Calculated properties

## gaseous BeO, name: beryllium monoxide
G0W0@ωB97X-D3(BJ)//ωB97X-D3(BJ) results
vertical ionization energy from occupied level 1 (counted from the HOMO, degenerate levels as one): 10.1 eV

## gaseous Si(OEt)3, name: triethoxosilicon
G0W0@ωB97X-D3(BJ)//ωB97X-D3(BJ) results
remark: not checked against measurements
vertical ionization energy from occupied level 1 (counted from the HOMO, degenerate levels as one): 7.8 eV
vertical ionization energy from occupied level 2 (counted from the HOMO, degenerate levels as one): 10.8 eV
vertical ionization energy from occupied level 3 (counted from the HOMO, degenerate levels as one): 11.5 eV
vertical ionization energy from occupied level 4 (counted from the HOMO, degenerate levels as one): 11.6 eV
vertical ionization energy from occupied level 5 (counted from the HOMO, degenerate levels as one): 11.8 eV
vertical ionization energy from occupied level 6 (counted from the HOMO, degenerate levels as one): 12.2 eV

## gaseous Si(OtBu)2, name: bis(tert-butoxo)silicon
G0W0@ωB97X-D3(BJ)//ωB97X-D3(BJ) results
vertical ionization energy from occupied level 1 (counted from the HOMO, degenerate levels as one): 8.7 eV
vertical ionization energy from occupied level 2 (counted from the HOMO, degenerate levels as one): 10.4 eV
vertical ionization energy from occupied level 3 (counted from the HOMO, degenerate levels as one): 10.8 eV
vertical ionization energy from occupied level 4 (counted from the HOMO, degenerate levels as one): 11.2 eV
vertical ionization energy from occupied level 5 (counted from the HOMO, degenerate levels as one): 11.6 eV
vertical ionization energy from occupied level 6 (counted from the HOMO, degenerate levels as one): 12.7 eV

## gaseous GeCl3(OMe), name: trichloro(methoxy)germane
G0W0@ωB97X-D3(BJ)//ωB97X-D3(BJ) results
vertical ionization energy from occupied level 1 (counted from the HOMO, degenerate levels as one): 11.5 eV
vertical ionization energy from occupied level 2 (counted from the HOMO, degenerate levels as one): 12.1 eV
vertical ionization energy from occupied level 3 (counted from the HOMO, degenerate levels as one): 12.1 eV
vertical ionization energy from occupied level 4 (counted from the HOMO, degenerate levels as one): 12.3 eV
vertical ionization energy from occupied level 5 (counted from the HOMO, degenerate levels as one): 12.8 eV
vertical ionization energy from occupied level 6 (counted from the HOMO, degenerate levels as one): 13.2 eV

## gaseous AlH(OEt), name: ethoxohydridoaluminium
G0W0@ωB97X-D3(BJ)//ωB97X-D3(BJ) results
remark: not checked against measurements
vertical ionization energy from occupied level 1 (counted from the HOMO, degenerate levels as one): 8.0 eV
vertical ionization energy from occupied level 2 (counted from the HOMO, degenerate levels as one): 10.9 eV
vertical ionization energy from occupied level 3 (counted from the HOMO, degenerate levels as one): 11.3 eV
vertical ionization energy from occupied level 4 (counted from the HOMO, degenerate levels as one): 12.0 eV
vertical ionization energy from occupied level 5 (counted from the HOMO, degenerate levels as one): 12.8 eV
vertical ionization energy from occupied level 6 (counted from the HOMO, degenerate levels as one): 13.5 eV

## gaseous RuI(CO), name: carbonyliodoruthenium
G0W0@ωB97X-D3(BJ)//ωB97X-D3(BJ) results
remark: not checked against measurements; a ground state's spin is unsure
vertical ionization energy from occupied level 1 (counted from the HOMO, degenerate levels as one): 8.6 eV
vertical ionization energy from occupied level 2 (counted from the HOMO, degenerate levels as one): 8.8 eV
vertical ionization energy from occupied level 3 (counted from the HOMO, degenerate levels as one): 9.6 eV
vertical ionization energy from occupied level 4 (counted from the HOMO, degenerate levels as one): 10.0 eV
vertical ionization energy from occupied level 5 (counted from the HOMO, degenerate levels as one): 10.5 eV
vertical ionization energy from occupied level 6 (counted from the HOMO, degenerate levels as one): 10.8 eV

## gaseous RhH3, name: rhodium trihydride
G0W0@ωB97X-D3(BJ)//ωB97X-D3(BJ) results
remark: not checked against measurements
vertical ionization energy from occupied level 1 (counted from the HOMO, degenerate levels as one): 9.3 eV
vertical ionization energy from occupied level 2 (counted from the HOMO, degenerate levels as one): 11.9 eV
vertical ionization energy from occupied level 3 (counted from the HOMO, degenerate levels as one): 12.1 eV

## gaseous Sb2, name: diantimony
G0W0@ωB97X-D3(BJ)//ωB97X-D3(BJ) results
vertical ionization energy from occupied level 1 (counted from the HOMO, degenerate levels as one): 8.6 eV

## gaseous ZrCp(NH2), name: amido(cyclopentadienyl)zirconium
G0W0@ωB97X-D3(BJ)//ωB97X-D3(BJ) results
remark: not checked against measurements
vertical ionization energy from occupied level 1 (counted from the HOMO, degenerate levels as one): 5.8 eV
vertical ionization energy from occupied level 2 (counted from the HOMO, degenerate levels as one): 6.1 eV
vertical ionization energy from occupied level 3 (counted from the HOMO, degenerate levels as one): 8.8 eV
vertical ionization energy from occupied level 4 (counted from the HOMO, degenerate levels as one): 9.0 eV
vertical ionization energy from occupied level 5 (counted from the HOMO, degenerate levels as one): 9.2 eV
vertical ionization energy from occupied level 6 (counted from the HOMO, degenerate levels as one): 9.4 eV

## gaseous InCl(NH3), name: amminechloroindium
G0W0@ωB97X-D3(BJ)//ωB97X-D3(BJ) results
vertical ionization energy from occupied level 1 (counted from the HOMO, degenerate levels as one): 8.7 eV

## gaseous Ni(vtms)(CO)2, name: dicarbonyl(vinyltrimethylsilane)nickel
G0W0@ωB97X-D3(BJ)//ωB97X-D3(BJ) results
remark: not checked against measurements
vertical ionization energy from occupied level 1 (counted from the HOMO, degenerate levels as one): 8.1 eV
vertical ionization energy from occupied level 2 (counted from the HOMO, degenerate levels as one): 8.1 eV
vertical ionization energy from occupied level 3 (counted from the HOMO, degenerate levels as one): 8.3 eV
vertical ionization energy from occupied level 4 (counted from the HOMO, degenerate levels as one): 8.4 eV
vertical ionization energy from occupied level 5 (counted from the HOMO, degenerate levels as one): 10.3 eV
vertical ionization energy from occupied level 6 (counted from the HOMO, degenerate levels as one): 10.9 eV

## gaseous BiPh, name: phenylbismuth
G0W0@ωB97X-D3(BJ)//ωB97X-D3(BJ) results
remark: not checked against measurements
vertical ionization energy from occupied level 1 (counted from the HOMO, degenerate levels as one): 7.6 eV
vertical ionization energy from occupied level 2 (counted from the HOMO, degenerate levels as one): 8.1 eV
vertical ionization energy from occupied level 3 (counted from the HOMO, degenerate levels as one): 9.2 eV
vertical ionization energy from occupied level 4 (counted from the HOMO, degenerate levels as one): 9.6 eV
vertical ionization energy from occupied level 5 (counted from the HOMO, degenerate levels as one): 9.6 eV
vertical ionization energy from occupied level 6 (counted from the HOMO, degenerate levels as one): 9.9 eV